DFT results

Eu2STe (P4/mmm) was studied in DFT-PBEsol, where its formation energy from the elements equals -1.86 eV/atom.
Within LAK, HfTiSi2 (P21/m) (remark: doubtful: it includes the strain energy of another functional's geometry) is found to have a formation energy from the elements of -0.72 eV/atom.
MgZnTe2 (P-4m2) was studied in PET-MAD-S 1.6+D3(BJ) (machine-learned potential), where its formation energy from the elements equals -0.80 eV/atom.
Within DFT-PBE, scandium tantalum niobium oxide (Sc2TaNbO8) (P2, No. 3) (superlattice, 1/1 stacking) (remark: doubtful: it includes the strain energy of another functional's geometry) is found to have a formation energy from the elements of -3.10 eV/atom.
Within DFT-PBEsol, intermetallic NbWRe (Cmmm, No. 65) (superlattice, 1/1 stacking) is found to have a formation energy from the elements of -0.07 eV/atom.
In4Ga2Sb3As3 (P-4m2) (1 + 1 superlattice) was studied in DFT-PBE, where its formation energy from the elements equals -0.17 eV/atom.
BaNi2AsP (Cmmm, No. 65) (superlattice, 1/1 stacking) was studied in MACE-MPA-0 (machine-learned potential), where its formation energy from the elements equals -0.73 eV/atom.
HfZrCr2C2N2 (P3m1, No. 156) (superlattice, 1/1 stacking) was studied in MACE-MPA-0 (machine-learned potential) (remark: not the ground state), where its formation energy from the elements equals -0.45 eV/atom.
Within DFT-PBE, In6P5As (Cm) (remark: doubtful: it includes the strain energy of another functional's geometry) is found to have a formation energy from the elements of -0.25 eV/atom.
Within PET-OMat-S (machine-learned potential), ordered Ta0.5Nb0.5P (Imm2, No. 44) is found to have a formation energy from the elements of -0.96 eV/atom.
Within PET-OMat-S (machine-learned potential), In2MnNi (P4/mmm) is found to have a formation energy from the elements of 0.05 eV/atom.
Within optB88-vdW, a two-dimensional crystal of ordered In0.5Ga0.5O is found to have a formation energy from the elements of -1.26 eV/atom.
ordered Hg0.5Zn0.5S (P63mc, No. 186) was studied in PET-OMat-S (machine-learned potential), where its formation energy from the elements equals -0.43 eV/atom.
Within PET-OMAD-S (machine-learned potential), Sn2Pb2S2SeTe (Pm, No. 6) (superlattice, 2/2 stacking) is found to have a formation energy from the elements of -0.43 eV/atom.
La4BiSbO4 (P4/mmm, No. 123) (superlattice, 1/1 stacking) was studied in DFT-PBEsol, where its formation energy from the elements equals -2.76 eV/atom.
ordered Mo0.5W0.5N (P3m1, No. 156) (superlattice, 4/4 stacking) was studied in DFT-PBEsol, where its formation energy from the elements equals -0.52 eV/atom.